DFT results

Compound & Space group & Method & Calculated energy gap [eV] \\
\hline
MgN3Ta2 & P63/mcm & HSE06 hybrid DFT & 0.2 \\